Calculated properties

Crystal	Space group	System	Functional	γ_surf [J/m^2]
AgBS2	I-42d	(103) surface	DFT-r2SCAN	0.3